Calculated properties

amorphous In-Ga-Zn oxide (In:Ga:Zn = 3:1:1), In atom (bonded to 5 O; 2.23 Å from the defect) at an O vacancy (charge +2; the missing O was bonded to 3 In; nearest metals In at 2.2 Å, In at 2.2 Å, In at 2.7 Å, In at 3.4 Å and In at 3.6 Å) | DFT-r2SCAN (remark: not checked against measurements; a learned potential made the glass; includes a lasting rearrangement of the glass; without the cell's charged background, about 0.2 eV higher per unit of positive charge; with the core hole its sign may differ) | initial-state ΔBE(In 1s) vs. the In mean in the defect-free film: 0.14 eV | In 1s binding energy shift in the initial-state approximation, relative to the same atom without the defect: 0.12 eV
low-density amorphous InGaZnO4 (5.24 g/cm³), In atom (bonded to 5 O; 3.37 Å from the defect) at an O vacancy holding two H (charge +2; as one H on metal and a hydroxyl; the missing O was bonded to 2 In and 2 Zn; nearest metals In at 2.0 Å, In at 2.2 Å, Zn at 2.2 Å, Zn at 2.3 Å and Ga at 3.4 Å) | DFT-r2SCAN (remark: not checked against measurements; a learned potential made the glass; without the cell's charged background, about 0.2 eV higher per unit of positive charge; with the core hole its sign may differ) | initial-state ΔBE(In 1s) vs. the In mean in the defect-free film: 0.33 eV | In 1s binding energy shift in the initial-state approximation, relative to the same atom without the defect: 0.06 eV
amorphous oxide with a metal composition of In:Ga:Zn = 10:1:1, In atom (with a share of the trapped electrons; neighbours O at 2.05, 2.10, 2.16 and 2.28 Å; nearest metal In at 2.77 Å; 5.5 Å from the defect) at interstitial H (charge -1; as a hydroxyl; nearest metals In at 2.5 Å, In at 2.6 Å, In at 2.8 Å, In at 2.8 Å and Zn at 3.4 Å) | DFT-r2SCAN (remark: not checked against measurements; a learned potential made the glass; it may ionize in a larger cell; metals trap two of the electrons, and in HSE06 such forms are almost never as stable as charge +1; without the cell's charged background, about 0.2 eV higher per unit of positive charge; with the core hole its sign may differ) | initial-state ΔBE(In 1s) vs. the In mean in the defect-free film: -0.22 eV | In 1s binding energy shift in the initial-state approximation, relative to the same atom without the defect: 0.00 eV
amorphous oxide with a metal composition of In:Ga:Zn = 2:2:1, In atom (neighbours O at 2.07, 2.11, 2.11, 2.22 and 2.22 Å; nearest metal Ga at 3.27 Å; 2.59 Å from the defect) at interstitial H (charge +1; as a hydroxyl; nearest metals In at 2.6 Å, In at 2.8 Å, In at 2.9 Å, In at 3.0 Å and Ga at 3.1 Å) | DFT-r2SCAN (remark: not checked against measurements; a learned potential made the glass; without the cell's charged background, about 0.2 eV higher per unit of positive charge; with the core hole its sign may differ) | initial-state ΔBE(In 1s) vs. the In mean in the defect-free film: 0.38 eV | In 1s binding energy shift in the initial-state approximation, relative to the same atom without the defect: 0.42 eV
amorphous In2O3, In atom (bonded to 5 O; 3.63 Å from the defect) at an O vacancy holding two H (charge 0; as two H on metals; the missing O was bonded to 4 In; nearest metals In at 2.0 Å, In at 2.2 Å, In at 2.3 Å, In at 2.6 Å and In at 3.7 Å) | DFT-r2SCAN (remark: not checked against measurements; a learned potential made the glass; with the core hole its sign may differ) | initial-state ΔBE(In 1s) vs. the In mean in the defect-free film: -0.03 eV | In 1s binding energy shift in the initial-state approximation, relative to the same atom without the defect: 0.08 eV
amorphous oxide with a metal composition of In:Ga:Zn = 3:1:2, In atom (bonded to 5 O; 2.86 Å from the defect) at an O vacancy holding two H (charge +2; as one H on metal and a hydroxyl; the missing O was bonded to 2 In, 1 Ga and 1 Zn; nearest metals In at 2.0 Å, In at 2.2 Å, Ga at 2.2 Å, Zn at 2.9 Å and Ga at 3.4 Å) | DFT-r2SCAN (remark: not checked against measurements; a learned potential made the glass; without the cell's charged background, about 0.2 eV higher per unit of positive charge; with the core hole its sign may differ) | initial-state ΔBE(In 1s) vs. the In mean in the defect-free film: 0.13 eV | In 1s binding energy shift in the initial-state approximation, relative to the same atom without the defect: 0.19 eV
amorphous oxide with a metal composition of In:Ga:Zn = 2:1:1, In atom (bonded to 5 O; 2.94 Å from the defect) at an O vacancy holding two H (charge +2; as one H on metal and a hydroxyl; the missing O was bonded to 2 Ga and 1 Zn; nearest metals Ga at 1.8 Å, Ga at 1.9 Å, Zn at 2.1 Å, Ga at 2.5 Å and Ga at 3.7 Å) | DFT-r2SCAN (remark: not checked against measurements; a learned potential made the glass; without the cell's charged background, about 0.2 eV higher per unit of positive charge; with the core hole its sign may differ) | initial-state ΔBE(In 1s) vs. the In mean in the defect-free film: 0.03 eV | In 1s binding energy shift in the initial-state approximation, relative to the same atom without the defect: 0.32 eV
amorphous oxide with a metal composition of In:Ga:Zn = 4:2:3, In atom (neighbours O at 2.14, 2.16, 2.16, 2.27 and 2.34 Å; H at 1.99 Å; nearest metal Ga at 3.12 Å; 1.99 Å from the defect) at an O vacancy holding one H (charge +1; as H on metal; the missing O was bonded to 3 In; nearest metals In at 2.1 Å, In at 2.2 Å, In at 2.4 Å, In at 3.1 Å and In at 3.2 Å) | DFT-r2SCAN (remark: not checked against measurements; a learned potential made the glass; without the cell's charged background, about 0.2 eV higher per unit of positive charge; with the core hole its sign may differ) | initial-state ΔBE(In 1s) vs. the In mean in the defect-free film: 0.46 eV | In 1s binding energy shift in the initial-state approximation, relative to the same atom without the defect: 0.43 eV
amorphous In-Ga-Zn oxide (In:Ga:Zn = 1:1:2), In atom (bonded to 5 O and 1 H; to 5 O without the defect; 1.97 Å from the defect) at interstitial H (charge -1; as H on metal; nearest metals Zn at 1.5 Å, In at 2.0 Å, In at 3.3 Å, Zn at 3.6 Å and In at 3.7 Å) | DFT-r2SCAN (remark: not checked against measurements; a learned potential made the glass; usually not the lowest form at this charge; includes a lasting rearrangement of the glass; without the cell's charged background, about 0.2 eV higher per unit of positive charge; with the core hole its sign may differ) | initial-state ΔBE(In 1s) vs. the In mean in the defect-free film: -0.11 eV | In 1s binding energy shift in the initial-state approximation, relative to the same atom without the defect: -0.22 eV
amorphous oxide with a metal composition of In:Ga:Zn = 2:3:1, In atom (bonded to 5 O; 3.51 Å from the defect) at interstitial H (charge +1; as a hydroxyl; nearest metals Ga at 2.4 Å, Zn at 2.8 Å, In at 2.8 Å, In at 3.4 Å and In at 3.5 Å) | DFT-r2SCAN (remark: not checked against measurements; a learned potential made the glass; without the cell's charged background, about 0.2 eV higher per unit of positive charge; with the core hole its sign may differ) | initial-state ΔBE(In 1s) vs. the In mean in the defect-free film: 0.18 eV | In 1s binding energy shift in the initial-state approximation, relative to the same atom without the defect: 0.08 eV
amorphous indium-zinc oxide (5:1 In:Zn), In atom (bonded to 6 O; 3.04 Å from the defect) at interstitial H (charge -1; as a hydroxyl; nearest metals In at 2.7 Å, In at 2.8 Å, In at 2.8 Å, In at 2.8 Å and In at 2.9 Å) | DFT-r2SCAN (remark: not checked against measurements; a learned potential made the glass; metals trap two of the electrons, and in HSE06 such forms are almost never as stable as charge +1; includes a lasting rearrangement of the glass; without the cell's charged background, about 0.2 eV higher per unit of positive charge; with the core hole its sign may differ) | initial-state ΔBE(In 1s) vs. the In mean in the defect-free film: -0.60 eV | In 1s binding energy shift in the initial-state approximation, relative to the same atom without the defect: -0.18 eV
amorphous In-Ga-Zn oxide (In:Ga:Zn = 4:1:1), In atom (bonded to 5 O; 3.20 Å from the defect) at interstitial H (charge +1; as a hydroxyl; nearest metals In at 2.6 Å, In at 2.6 Å, In at 2.7 Å, In at 3.2 Å and In at 3.5 Å) | DFT-r2SCAN (remark: not checked against measurements; a learned potential made the glass; the structure isn't a minimum in HSE06; without the cell's charged background, about 0.2 eV higher per unit of positive charge; with the core hole its sign may differ) | initial-state ΔBE(In 1s) vs. the In mean in the defect-free film: 0.22 eV | In 1s binding energy shift in the initial-state approximation, relative to the same atom without the defect: -0.08 eV
amorphous oxide with a metal composition of In:Ga:Zn = 5:1:3, In atom (bonded to 6 O; 3.41 Å from the defect) at an O vacancy holding one H (charge -1; as H on metal; the missing O was bonded to 3 In and 1 Zn; nearest metals In at 1.7 Å, Zn at 2.1 Å, In at 2.5 Å, In at 2.6 Å and In at 3.4 Å) | DFT-r2SCAN (remark: not checked against measurements; a learned potential made the glass; it may ionize in a larger cell; metals trap two of the electrons, and in HSE06 such forms are almost never as stable as charge +1; without the cell's charged background, about 0.2 eV higher per unit of positive charge; with the core hole its sign may differ) | initial-state ΔBE(In 1s) vs. the In mean in the defect-free film: 0.03 eV | In 1s binding energy shift in the initial-state approximation, relative to the same atom without the defect: 0.06 eV
amorphous In-Ga-Zn oxide (In:Ga:Zn = 5:1:6), In atom (with a share of the trapped electrons; neighbours O at 2.18, 2.25 and 2.27 Å; nearest metal Zn at 2.56 Å; 3.16 Å from the defect) at an O vacancy holding one H (charge -1; as H on metal; the missing O was bonded to 2 In and 2 Zn; nearest metals Zn at 1.9 Å, In at 2.1 Å, In at 2.1 Å, Zn at 2.5 Å and In at 3.2 Å) | DFT-r2SCAN (remark: not checked against measurements; a learned potential made the glass; it may ionize in a larger cell; metals trap two of the electrons, and in HSE06 such forms are almost never as stable as charge +1; without the cell's charged background, about 0.2 eV higher per unit of positive charge; with the core hole its sign may differ) | initial-state ΔBE(In 1s) vs. the In mean in the defect-free film: 0.25 eV | In 1s binding energy shift in the initial-state approximation, relative to the same atom without the defect: -0.27 eV
amorphous In-Ga-Zn oxide (In:Ga:Zn = 2:1:2), In atom (bonded to 5 O; 3.48 Å from the defect) at an O vacancy (charge +2; the missing O was bonded to 2 Ga and 1 Zn; nearest metals Zn at 2.1 Å, Ga at 2.3 Å, Ga at 2.8 Å, Zn at 3.1 Å and In at 3.1 Å) | DFT-r2SCAN (remark: not checked against measurements; a learned potential made the glass; without the cell's charged background, about 0.2 eV higher per unit of positive charge; with the core hole its sign may differ) | initial-state ΔBE(In 1s) vs. the In mean in the defect-free film: 0.26 eV | In 1s binding energy shift in the initial-state approximation, relative to the same atom without the defect: -0.17 eV
amorphous indium-gallium oxide (1:1 In:Ga), In atom (bonded to 5 O; to 6 O without the defect; 3.40 Å from the defect) at interstitial H (charge -1; as H on metal; nearest metals Ga at 1.8 Å, In at 2.0 Å, In at 2.7 Å, In at 3.1 Å and In at 3.4 Å) | DFT-r2SCAN (remark: not checked against measurements; a learned potential made the glass; usually not the lowest form at this charge; includes a lasting rearrangement of the glass; without the cell's charged background, about 0.2 eV higher per unit of positive charge; with the core hole its sign may differ) | initial-state ΔBE(In 1s) vs. the In mean in the defect-free film: 0.08 eV | In 1s binding energy shift in the initial-state approximation, relative to the same atom without the defect: -0.05 eV